## SrPbSe2 in I41/amd
r²SCAN+rVV10 results
mean atomic volume: 29.7 Å3/atom

## monoclinic Ba₈AgBi₈Cl₃₉ in #3
HSEsol results
calculated energy band gap: 0.92 eV

## orthorhombic Ti₃GaN in #63
r2SCAN results
mean atomic volume: 13.6 Å3/atom

## CuReO4 in Fd-3m
r2SCAN results
net magnetization: 0.00 Bohr magnetons per atom

## rhombohedral Mn₃Co₂As₅ in #166, (011̄5)-oriented surface
r2SCAN results
surface energy σ: 0.99 J/m^2

## monoclinic ScVO₄ in #12, (110)-oriented surface, on: cation
r2SCAN results
E_ads (H₂O, metal/metalloid ion site): -0.81 eV
E_ads (NH₃, metal/metalloid ion site): -0.94 eV
adsorption energy difference (H₂O minus NH₃) at a metal or metalloid cation site: 0.13 eV

## AuTi4N3 in P63/mmc, rich: N
r2SCAN results
E_surf for the lowest-energy termination of the most easily formed face in the N-rich limit: 1.92 J/m^2
electron work function for the energetically most favorable surface orientation and termination in the nitrogen-rich limit: 3.60 eV

## trigonal Hf₂N₂Te in #164
r²SCAN+rVV10 results
mean atomic volume: 16.2 Å3/atom

## trigonal Zr₃₃PdAu₁₁C₃₀ in #147, (0001)-oriented surface
PET-MAD results
adsorption energy of intact H₂O from a machine-learned potential, with geometries optimized by the same potential: -0.30 eV

## monoclinic Mg₃WO₆ in #14
r2SCAN results
electron polaron level below the CBM: 1.67 eV
electron self-trapping energy: 0.64 eV

## monoclinic CuAl₃PN₅ in #4, (001)-oriented surface
r²SCAN+rVV10 results
surface energy σ: 2.35 J/m^2

## cubic Cs₂NaGaF₆ in #225
PBE0 results
calculated energy band gap: 9.13 eV

## hexagonal Re₁₆C₅N₃ in #187
r2SCAN results
enthalpy of formation: -0.08 eV/atom

## TaBr3 in Pm-3m
r²SCAN+rVV10 results
net magnetization: 0.00 Bohr magnetons per atom

## BaAc2Al2TiO9 in Cmmm, interstitial Ag
the study of a defect (r²SCAN, against HSE06's band edges) results
defect formation energy at mid-gap under the most favorable growth conditions: 6.95 eV
Ag_i formation energy (EF at midgap, elemental Ag reference): 6.95 eV

## PdAl3 in Cmcm
r2SCAN results
mean atomic volume: 15.6 Å3/atom